Formula, Functional, Remark, Result
gas-phase ligand exchange TiCpCl3 + Zn(C2H5)2 → Ti(C2H5)CpCl2 + Zn(C2H5)Cl, CCSD(T)//ωB97X-D3(BJ), not checked against measurements, heat of reaction ΔH at 298 K -9.8 kJ/mol
the gas-phase protolysis ScBr3 + CH3CH2OH → Sc(CH3CH2O)Br2 + HBr, ωB97M-V//ωB97X-D3(BJ), this method missed its lab check on transition metals' reaction enthalpies, heat of reaction ΔH at 298 K 3.9 kJ/mol; ΔG of reaction at 100 °C and 1 bar 6.5 kJ/mol; ΔG of reaction at 200 °C and 1 bar 7.6 kJ/mol; ΔG of reaction at 300 °C and 1 bar 8.7 kJ/mol; ΔG of reaction at 400 °C and 1 bar 9.7 kJ/mol
gas-phase oxidative addition Mo(EtCp)2 + CH3CH2I → Mo(C2H5)(EtCp)2I, PBE0-D3(BJ)//ωB97X-D3(BJ), the same calculation in ωB97M-V missed its lab check on transition metals' reaction enthalpies, heat of reaction ΔH at 298 K -155.1 kJ/mol
GeCl₄ + (CH₃)₃CNH₂ → GeCl₃NHC(CH₃)₃ + HCl (gas-phase protonolysis), ωB97M-V//ωB97X-D3(BJ), -, heat of reaction ΔH at 298 K 28.0 kJ/mol; ΔG of reaction at 100 °C and 1 bar 33.7 kJ/mol; ΔG of reaction at 200 °C and 1 bar 35.8 kJ/mol; ΔG of reaction at 300 °C and 1 bar 37.8 kJ/mol; ΔG of reaction at 400 °C and 1 bar 39.8 kJ/mol